DFT results

TaNbN2 (Imm2, no. 44)
functional: PBE
remark: doubtful: it includes the strain energy of another functional's geometry
enthalpy of formation: -1.16 eV/atom

MnNiTe2 (R-3m)
functional: PET-OMat-S (machine-learned potential)
enthalpy of formation: -0.03 eV/atom